First-principles data

Crystal & Functional & Remark & Static dielectric constant ε$_0$ \\
\hline
amorphous Nb67Ti25W8 oxide & r²SCAN & a learned potential made the glass & 27.1 \\